{"compound": "Rh5Sn", "space_group": "Cmmm", "system": "neutral missing Rh atom (v_Rh) (site 1 of 3), periodic cell with 36 atoms", "method": "hybrid DFT (HSE06)", "DOS near EF (about ±0.4 eV) [states/eV per atom]": 0.808}
{"compound": "InCdTiCl6", "space_group": "P312", "method": "r²SCAN+rVV10", "net spin moment [μB/atom]": 0.11}
{"compound": "ZrGe2N4", "space_group": "Cc", "system": "V substituting for Zr, 1 in 4", "method": "hybrid DFT (HSE06)", "a [angstrom]": 6.410, "unit cell dimension b [angstrom]": 9.895, "lattice parameter c [angstrom]": 5.843, "average distance from the dopant site to its 6 nearest neighbors [angstrom]": 2.193, "lattice volume change on a per-atom basis [%]": -1.693}
{"compound": "indium sulphide (In2S3)", "space_group": "I41/amd", "system": "Hg on the In site (Hg_In) (site 2 of 3), sublattice concentration 1/16", "method": "DFT-PBEsol", "substitution energy E_sub [eV]": 1.87}
{"compound": "Ti4NiGaN2", "space_group": "P-6m2", "system": "(11-20) facet, 7.4 Å thick film", "method": "hybrid DFT (HSE06)", "calculated energy gap [eV]": 0.00}
{"compound": "antiperovskite Cr3NAs", "method": "r²SCAN+rVV10", "DOS near EF (about ±0.2 eV) [states/eV per atom]": 0.658, "degree of spin polarisation around EF [%]": 12.71, "maximum local spin moment [Bohr magnetons]": 2.331}
{"compound": "Ni15Sn4Sb", "space_group": "P4/mmm", "system": "Zn on the Ni site (Zn_Ni) (site 5 of 6), 3.33% Zn substitution", "method": "DFT (r2SCAN)", "remark": "doubtful: the average over energy may be far from the value at the Fermi level itself, and can even change the other way", "DOS near EF (about ±0.4 eV) [states/eV per atom]": 0.616}
{"compound": "RbK2TlCl4", "space_group": "P2/m", "system": "Se on the Cl site (Se_Cl) (next to 3 K, 1 Rb and 2 Tl), sublattice concentration 1/16", "method": "DFT (r2SCAN)", "substitution energy E_sub [eV]": 3.02}
{"compound": "Y4AlSe2", "space_group": "Cmcm", "system": "(010) facet, 13.2 Å thick film", "method": "MACE-MPA-0 (machine-learned potential)", "surface energy [J/m2]": 0.91}
{"compound": "zinc cobaltite (ZnCo2O4)", "space_group": "I41/amd", "system": "Cd on the Co site (Cd_Co), sublattice concentration 1/8", "method": "hybrid DFT (HSE06)", "remark": "doubtful: it includes the strain energy of another functional's geometry", "substitution energy E_sub [eV]": 4.32}
{"compound": "La2GaTe", "space_group": "Cmcm", "method": "MS-PBEl", "DOS near EF (about ±0.4 eV) [states/eV per atom]": 0.757}
{"compound": "Sc4CSe3", "space_group": "Cmmm", "system": "neutral missing Sc atom (v_Sc) (12-fold site), pure-element reservoirs, 32-atom supercell", "method": "hybrid DFT (HSE06)", "remark": "doubtful: it includes the strain energy of another functional's geometry", "ΔEf [eV]": 1.82}
{"compound": "diamond-cubic germanium", "space_group": "Fd-3m", "system": "Zn substitutional (Zn_Ge), sublattice concentration 1/54", "method": "DFT-PBEsol", "a [angstrom]": 5.682, "average distance from the dopant site to its 4 nearest neighbors [angstrom]": 2.388, "lattice volume change on a per-atom basis [%]": -0.263}
{"compound": "CuZn3Ga", "space_group": "Cmcm", "method": "DFT-PBEsol", "ΔHf [eV/atom]": -0.03}
{"compound": "PbMn2I6", "space_group": "C2/m", "system": "two-dimensional structure, 2-layer stack", "method": "r²SCAN+rVV10", "net spin moment [μB/atom]": 1.11}
{"compound": "In5Al2P7", "space_group": "P1", "system": "Mg substituting for In (site 3 of 5), 1 in 10", "method": "DFT (LDA)", "remark": "doubtful: it includes the strain energy of another functional's geometry", "substitution energy E_sub [eV]": 0.27}
{"compound": "MgVO2", "space_group": "I41/amd", "system": "Ti substituting for V, 1 in 8", "method": "DFT (r2SCAN)", "calculated largest energy gap near the Fermi level [eV]": 0.648, "calculated highest occupied to lowest unoccupied eigenvalue gap [eV]": 0.648}
{"compound": "Sc3RuCo2Sn3", "space_group": "P-62m", "method": "DFT (r2SCAN)", "remark": "doubtful: it includes the strain energy of another functional's geometry", "ΔHf [eV/atom]": -0.48}
{"compound": "Rb8Ag4As4SeS15", "space_group": "P1", "method": "r²SCAN50", "calculated largest energy gap near the Fermi level [eV]": 5.254, "calculated highest occupied to lowest unoccupied eigenvalue gap [eV]": 5.254}
{"compound": "ZrSnS3Te", "space_group": "P3m1", "system": "neutral missing S atom (v_S) (site 2 of 3), pure-element reservoirs, 24-atom supercell", "method": "OFR2", "remark": "doubtful: it includes the strain energy of another functional's geometry", "ΔEf [eV]": 1.79}
{"compound": "PdNiAu6", "space_group": "I4/mmm", "system": "(100) facet, 6.0 Å thick film", "method": "HISS", "net spin moment [μB/atom]": 0.14}
{"compound": "Sr2Pd3AuSnGe3", "space_group": "Cm", "method": "hybrid DFT (HSE06)", "calculated energy gap [eV]": 0.00}
{"compound": "GaAl3PSb3", "space_group": "R3m", "method": "hybrid DFT (HSE06)", "DOS near EF (about ±0.4 eV) [states/eV per atom]": 0.028}
{"compound": "Cs2AuBi", "space_group": "Cmcm", "method": "DFT (r2SCAN)", "calculated largest energy gap near the Fermi level [eV]": 1.141, "calculated highest occupied to lowest unoccupied eigenvalue gap [eV]": 1.141}